DFT results

Formula  System  Theory  Remark  Result
Si–Si bond scission by OH⁻ in water for the silicon model cluster SiF₃–Si(OH)₃  3 further explicit waters, etchant at 1 mol/L, associative path  LC-ωPBE-D3(BJ)/SMD//B3LYP-D4  this method missed its lab check  Gibbs free energy barrier at 25 °C (largest rise from the reactants or any preceding minimum) 110.7 kJ/mol; per-bond log10 TST rate (rate in s⁻¹) for 1 M etchant at T = 25 °C -6.6
aqueous cleavage of the Si-Si bond of Si(OSiH3)2(SiH3)-SiH3 (a cluster model of silicon under its native oxide) by F⁻  3 further explicit waters, etchant at 1 mol/L, associative path  LC-ωPBE-D3(BJ)/SMD//B3LYP-D4  this method missed its lab check; B3LYP-D4 and ωB97M-V disagree, so the saddle may be misplaced  Gibbs free energy barrier at 25 °C (largest rise from the reactants or any preceding minimum) 83.3 kJ/mol; per-bond log10 TST rate (rate in s⁻¹) for 1 M etchant at T = 25 °C -1.8
Si-N bond cleavage in Si(NHSiH₃)₂(OH)-NHSiH₃ (silicon nitride cluster model) by CH3COOH in water  3 further explicit waters, etchant at 1 mol/L, associative path  r²SCAN-D4/SMD//B3LYP-D4  this method missed its lab check; ωB97M-V's Si-N barriers are far below those from measured etch rates  Gibbs free energy barrier at 25 °C (largest rise from the reactants or any preceding minimum) 49.8 kJ/mol; per-bond log10 TST rate (rate in s⁻¹) for 1 M etchant at T = 25 °C 4.1
the aqueous oxidation of the Si-Si bond of Si(SiH3)(OH)2-SiH3 (a cluster model of silicon) by HOCl  3 further explicit waters, etchant at 1 mol/L, one-step oxidation  ωB97M-V/SMD//B3LYP-D4  this method missed its lab check; only the oxidant's O transfer was searched, and its Cl transfer may be much faster  Gibbs free energy barrier at 25 °C (largest rise from the reactants or any preceding minimum) 74.0 kJ/mol; per-bond log10 TST rate (rate in s⁻¹) for 1 M etchant at T = 25 °C -0.2; log k2 (Eyring, per bond, k2 in M⁻¹ s⁻¹, 25 °C, infinite dilution) -0.2
oxidation by the HO₂⁻ anion in water of the Ge-Si bond in a Ge(OSiH₃)₃-SiH₃ cluster representing SiGe with a native oxide layer  3 further explicit waters, etchant at 1 mol/L, multistep oxidation  r²SCAN-D4/SMD//B3LYP-D4  this method missed its lab check; another path, with a much lower barrier, may be taken instead; ωB97M-V's barriers for Ge and SiGe are far above those from measured etch rates  Gibbs energy of activation at 25 °C taken as the largest increase from the reactants or any preceding minimum on or off the reaction path 27.3 kJ/mol
aqueous Ti-O scission with H₂O₂ as the etching species (no O-O cleavage, Ti(OH)₃-OTi(OH)₃ cluster for TiO₂)  3 further explicit waters, etchant at 1 mol/L, a path on which the metal first binds the new group  ωB97M-V/C-PCM//B3LYP-D4  this method missed its lab check; the metal has fewer neighbors than in many solids, so may react far more easily than its film; the metal may hold too few waters; ωB97M-V's barriers on metals are below measured ones; forms with a further bridge, which can be much lower, were left out  Gibbs free energy barrier at 25 °C (largest rise from the reactants or any preceding minimum) 47.4 kJ/mol; per-bond log10 TST rate (rate in s⁻¹) for 1 M etchant at T = 25 °C 4.5
TiF₃-NHTi(OH)₃ + HF₂⁻ reaction in water (Ti–N cleavage, cluster model of an oxidized Ti nitride surface)  3 further explicit waters, etchant at 1 mol/L, a path on which the metal first binds the new group  r²SCAN-D4/SMD//B3LYP-D4  this method missed its lab check; the metal has fewer neighbors than in many solids, so may react far more easily than its film; the metal may hold too few waters; ωB97M-V's barriers on metals are below measured ones; forms with a further bridge, which can be much lower, were left out  Gibbs free energy barrier at 25 °C (largest rise from the reactants or any preceding minimum) 39.4 kJ/mol; per-bond log10 TST rate (rate in s⁻¹) for 1 M etchant at T = 25 °C 5.9
reaction Si(SiH₃)F₂-SiH₃ + H2O (Si-Si cleavage, aqueous, Si cluster model)  no further explicit waters, etchant at 1 mol/L, direct path with no adduct  r²SCAN-D4/SMD//B3LYP-D4  this method missed its lab check  Gibbs free energy barrier at 25 °C (largest rise from the reactants or any preceding minimum) 132.1 kJ/mol; log10(k_Eyring/s⁻¹) per bond at 25 °C in pure water -10.3